## La2PdPtGe6 in P4mm, tetragonal
anisotropic Eliashberg theory in PBEsol results
superconducting critical temperature T_c (anisotropic Migdal–Eliashberg): 0.0 K

## Mg2NiRh5B2 in P4/mbm, tetragonal, double counting: fixed, kelvin: 600
PBEsol+DMFT at 600 K with a fixed double counting, paramagnetic results
Sommerfeld coefficient γ per formula unit from DMFT: 42.8 mJ/(mol K²)

## spinel MnCr2S4 in Fd-3m
r2SCAN+rVV10 results
mass per unit volume: 3.74 g cm⁻³
E_hull (compound itself excluded from the hull): -40 meV per atom
cohesive energy: 4.44 eV per atom

## YNi2 in P6/mmm, hexagonal
GGA-PBE results
largest site-resolved magnetic moment: 0.24 μ_B
μ_0M: 0.00 T
magnitude of the spin polarization at the Fermi level: 0.0 %
energy gain of the FM state over the most stable alternative spin configuration: -1.1 meV per magnetic atom